When AlZr₃C (space group Cmcm) is calculated with r2SCAN (remark: metallic, and in good metals electrons carry most of the heat), the κe (Wiedemann–Franz, 300 K) is 19 W/m-K, the bulk/shear modulus ratio is 1.43, the longitudinal elastic wave velocity (vl) is 6.73 km/s, the transverse sound velocity is 4.05 km/s, the average acoustic velocity is 4.48 km/s, the Debye temperature TD is 507 K and the amorphous limit of the lattice thermal conductivity is 1.2 W/m-K.